pristine α-Al2O3(0001), C atom (in C5H5; bonded to H and 2 C; one of 4 alike) of reacted ZrCp(NMe2)3 (split into C6H18N3Zr (on Al and O) and C5H5 (on Al)), areal coverage of 0.73 per square nanometer by PBEsol ΔSCF on r2SCAN+rVV10 geometries (remark: not checked against measurements; other products may be lower) → core-level C 1s binding-energy shift (relative to C bonded to H, 2 C and Zr in gaseous ZrCp(NMe2)3) -1.66 eV
silanol-terminated SiO2 (α-cristobalite, (101) face) with 4.9 single ≡Si–OH sites per nm², C atom (in C3H9O3Si; bonded to 3 H and Si; one of 2 alike) of the adsorbed product of the step O-SiMe3* + O3 → O-SiMe2(OOOMe)* (earlier: SiMe3(NMe2) binds at O-H and loses NMe2 as HNMe2), areal coverage of 0.61 per square nanometer by r2SCAN ΔSCF on r2SCAN+rVV10 geometries (remark: not checked against measurements; the product may have lower forms) → ΔBE(C 1s) vs. C bonded to 3 H and 1 Si in Me3SiNMe2(g) 0.16 eV, initial-state C 1s binding-energy shift vs. C bound to 3 H and Si in gas-phase (dimethylamino)trimethylsilane (DMATMS) 0.79 eV, C 1s final-state shift relative to C bonded to 3 H and Si in gas-phase DMATMS -0.63 eV
Ru(0001) (clean surface), C atom (in C5H7CuO2; bonded to 3 H and C; C-C 1.51 Å) of the adsorbed product of the step Cu(acac)2 → Cu(acac)* + acac*, areal coverage of 0.99 per square nanometer by r2SCAN ΔSCF on r2SCAN+rVV10 geometries (remark: not checked against measurements; the product may have lower forms) → shift in C 1s core ionisation energy (binding energy plus adsorbate-free surface work function) relative to carbon attached to 4 H in CH4 gas -0.92 eV, initial-state C 1s CLS vs C bonded to 4 H in CH4(g), after adding Φ of the adsorbate-free surface 2.64 eV, C 1s binding-energy shift due to final-state effects, relative to carbon bonded to 4 hydrogen atoms in gaseous CH4, after adding the work function of the surface without adsorbates -3.56 eV
clean Si(100)-p(2×2) surface with asymmetric dimers, C atom (in C2H6N; bonded to 3 H and N; 2.1 Å above the adsorbate-free surface's top heavy atom) of reacted Sn(NMe2)4 (split into C6H18N3Sn (on Si) and C2H6N (on Si)), areal coverage of 0.85 per square nanometer by HSE06 ΔSCF on r2SCAN+rVV10 geometries (remark: not checked against measurements; other products may be lower) → C 1s core-level shift relative to C bonded to 3 H and N in gas-phase Sn(NMe2)4 0.03 eV
hydroxyl-covered hexagonal La2O3(0001) bearing 10.0 OH groups per square nanometer, C atom (in C9H17N2Zr; bonded to H, 2 C and Zr; one of 5 alike) of the adsorbed product of the step O-H* + ZrCp(NMe2)3 → O-Zr(C5H5)(NMe2)2* + HNMe2, areal coverage of 0.83 per square nanometer by PBEsol ΔSCF on r2SCAN+rVV10 geometries (remark: not checked against measurements; one of several forms of this termination; the surface is metastable, as it has a lower form; the product may have lower forms; a little less sure, as it converged slowly) → core-level C 1s binding-energy shift (relative to C bonded to H, 2 C and Zr in gaseous ZrCp(NMe2)3) -1.44 eV
Si0.5Ge0.5(100)-(2×1):H with one H per dimer atom, C atom (in C5H3F6O2; bonded to 3 F and C; one of 2 alike) of reacted hexafluoroacetylacetone (enol) (turned into C5H3F6O2 (with H from the slab, on Si)), areal coverage of 0.82 per square nanometer by PBEsol ΔSCF on r2SCAN+rVV10 geometries (remark: not checked against measurements; one random arrangement of the alloy; other products may be lower) → C 1s core-level shift with respect to the C atom of gaseous hexafluoroacetylacetone that is bonded to 3 F and C and lies 1.34, 1.34, 1.34 and 1.52 Å from its heavy neighbours -2.10 eV
HfO2(-111) (monoclinic, fluorinated, F coverage 18.3 nm⁻²), C atom (bonded to 3 H and N; one of 2 alike) of intact adsorbed SiMe3(NMe2), areal coverage of 0.76 per square nanometer by HSE06 ΔSCF on r2SCAN+rVV10 geometries (remark: not checked against measurements; the surface is metastable, as it has a lower form; a bond of the surface opens) → ΔBE(C 1s) vs. C bonded to 3 H and 1 N in Me3SiNMe2(g) 1.61 eV
Mo(110) (clean surface), C atom (bonded to 3 H and C) of intact adsorbed BuOH, areal coverage of 0.89 per square nanometer by PBEsol ΔSCF on r2SCAN+rVV10 geometries (remark: not checked against measurements; the hole is probably overscreened in this small cell) → core-level C 1s binding-energy shift (relative to C bonded to 3 H and C in gaseous BuOH, after adding the adsorbate-free surface's work function) -0.94 eV